Q: What does r²SCAN give for ThZn<sub>2</sub> (#191) (strained +1.2% in shear between [1-100] and [11-20])?
A: The mean nearest-neighbor separation is 2.783 angstrom, the minimum distance from Th to its nearest neighbors is 3.172 angstrom and the d<sub>max</sub> from Th to its first coordination shell is 3.650 angstrom.

Q: What does GGA-PBEsol give for Ga<sub>3</sub>AlP<sub>4</sub> (#25) (strained +3.38% in shear between [100] and [010])?
A: The mean nearest-neighbor separation is 2.356 angstrom, the minimum distance from P to its nearest neighbors is 2.354 angstrom and the d<sub>max</sub> from P to its first coordination shell is 2.365 angstrom.

Q: What does r²SCAN give for an atomically thin sheet of antimony oxysulfide (ΔL/L<sub>0</sub> = +4.8% along the in-plane direction orthogonal to a shortest lattice vector, other dimensions clamped)?
A: The mean nearest-neighbor separation is 2.274 angstrom, the thickness d from the bottommost to the topmost atom is 2.890 angstrom, the minimum distance from S to its nearest neighbors is 2.413 angstrom and the d<sub>max</sub> from S to its first coordination shell is 2.742 angstrom.

Task: estimate the GGA-PBEsol result for TiMoSi (#189) (lattice fixed to that of TiCoSi).
Answer: mean nearest-neighbor separation 2.370 angstrom and average Mo-site bond length (12 nearest neighbors) 2.605 angstrom

Task: estimate the r²SCAN result for BaFe<sub>2</sub>P<sub>2</sub>O<sub>8</sub> (#2) (under uniaxial strain of +2.4% in the [010] direction, other dimensions fixed).
Answer: mean nearest-neighbor separation 1.724 angstrom, minimum distance from Ba to its nearest neighbors 2.869 angstrom and d<sub>max</sub> from Ba to its first coordination shell 3.592 angstrom

Task: estimate the GGA-PBEsol result for In<sub>2</sub>Ga<sub>3</sub>As<sub>5</sub> (#119) (under uniaxial strain of +2.25% in the [110] direction, other dimensions fixed).
Answer: mean nearest-neighbor separation 2.519 angstrom, minimum distance from Ga to its nearest neighbors 2.491 angstrom and d<sub>max</sub> from Ga to its first coordination shell 2.498 angstrom

Task: estimate the GGA-PBEsol result for NiPdIn2 (C2/m) (on the lattice of NiAuIn2).
Answer: mean nearest-neighbor separation 2.670 angstrom and average Pd-site bond length (10 nearest neighbors) 2.758 angstrom

Task: estimate the GGA-PBE result for SrScCu<sub>10</sub> (#191) (under uniaxial strain of +3% in the [0001] direction, other dimensions fixed).
Answer: mean nearest-neighbor separation 2.613 angstrom, minimum distance from Sr to its nearest neighbors 2.935 angstrom and d<sub>max</sub> from Sr to its first coordination shell 3.335 angstrom

Q: What does GGA-PBE give for GdInPb (#194) (lattice fixed to that of GdAgPb)?
A: The mean nearest-neighbor separation is 3.023 angstrom and the average In-site bond length (3 nearest neighbors) is 2.846 angstrom.

Task: estimate the GGA-PBEsol result for an atomically thin sheet of indium(III) chloride (lattice fixed to that of InBr<sub>3</sub>).
Answer: mean nearest-neighbor separation 2.558 angstrom, thickness d from the bottommost to the topmost atom 2.850 angstrom and average Cl-site bond length (2 nearest neighbors) 2.558 angstrom

Task: estimate the rev-vdW-DF2 result for W<sub>4</sub>SeTe<sub>7</sub> (#156) (under uniaxial strain of -3% in the [1-100] direction, other dimensions fixed).
Answer: mean nearest-neighbor separation 2.687 angstrom, minimum distance from Te to its nearest neighbors 2.712 angstrom and d<sub>max</sub> from Te to its first coordination shell 2.736 angstrom

Q: What does GGA-PBE give for B<sub>2</sub>S<sub>2</sub>Te (#109) (under uniaxial strain of -3.6% in the [110] direction, other dimensions fixed)?
A: The mean nearest-neighbor separation is 1.998 angstrom, the minimum distance from Te to its nearest neighbors is 2.245 angstrom and the d<sub>max</sub> from Te to its first coordination shell is 2.245 angstrom.

Task: estimate the GGA-PBE result for tin telluride (#225) (lattice fixed to that of GeTe).
Answer: mean nearest-neighbor separation 3.008 angstrom and average Sn-site bond length (6 nearest neighbors) 3.008 angstrom

Q: What does GGA-PBEsol give for CsRbGeI<sub>6</sub> (#216) (lattice fixed to that of CsRbSnI<sub>6</sub>)?
A: The mean nearest-neighbor separation is 3.054 angstrom and the average Ge-site bond length (6 nearest neighbors) is 2.763 angstrom.

Q: What does GGA-PBEsol give for Ga<sub>3</sub>P<sub>2</sub>As (#156) (strained +3.6% in shear between [1-100] and [0001])?
A: The mean nearest-neighbor separation is 2.364 angstrom, the minimum distance from Ga to its nearest neighbors is 2.352 angstrom and the d<sub>max</sub> from Ga to its first coordination shell is 2.446 angstrom.

Q: What does GGA-PBE give for YScO3 (P2/m) (+1% biaxial strain in the (001) plane, other dimensions held)?
A: The mean nearest-neighbor separation is 2.158 angstrom, the minimum distance from O to its nearest neighbors is 2.038 angstrom and the d<sub>max</sub> from O to its first coordination shell is 2.907 angstrom.

Q: What does GGA-PBE give for BaSrHf2O6 (P4/mmm) (in the BaSrTi2O6 lattice)?
A: The mean nearest-neighbor separation is 2.150 angstrom and the average Hf-site bond length (6 nearest neighbors) is 1.993 angstrom.

Q: What does GGA-PBEsol give for La<sub>5</sub>Si<sub>3</sub> (#193) (lattice fixed to that of La<sub>5</sub>Ge<sub>3</sub>)?
A: The mean nearest-neighbor separation is 3.105 angstrom and the average Si-site bond length (11 nearest neighbors) is 3.383 angstrom.

Task: estimate the GGA-PBE result for GeSi<sub>5</sub>N<sub>8</sub> (#82) ((001)-plane biaxial strain: +1.6%, cell clamped out of plane).
Answer: mean nearest-neighbor separation 1.776 angstrom, minimum distance from N to its nearest neighbors 1.758 angstrom and d<sub>max</sub> from N to its first coordination shell 1.866 angstrom

Task: estimate the GGA-PBE result for Zn2STe (P3m1) (+1.12% shear strain between [1-100] and [11-20]).
Answer: mean nearest-neighbor separation 2.456 angstrom, minimum distance from Zn to its nearest neighbors 2.346 angstrom and d<sub>max</sub> from Zn to its first coordination shell 2.660 angstrom

Q: What does GGA-PBEsol give for VWN<sub>2</sub> (#38) (under uniaxial strain of +3% in the [001] direction, other dimensions fixed)?
A: The mean nearest-neighbor separation is 2.123 angstrom, the minimum distance from N to its nearest neighbors is 2.114 angstrom and the d<sub>max</sub> from N to its first coordination shell is 2.172 angstrom.

Task: estimate the GGA-PBEsol result for AgAlSb4O12 (P2/m) (+2.25% shear strain between [100] and [010]).
Answer: mean nearest-neighbor separation 1.999 angstrom, minimum distance from Ag to its nearest neighbors 2.275 angstrom and d<sub>max</sub> from Ag to its first coordination shell 2.342 angstrom

Task: estimate the GGA-PBEsol result for IGZO (#160) ((0001)-plane biaxial strain: +2.4%, cell clamped out of plane).
Answer: mean nearest-neighbor separation 2.014 angstrom, minimum distance from Zn to its nearest neighbors 2.004 angstrom and d<sub>max</sub> from Zn to its first coordination shell 2.034 angstrom

Task: estimate the r²SCAN result for hcp Au (P63/mmc) (remark: doubtful).
Answer: mean nearest-neighbor separation 2.901 angstrom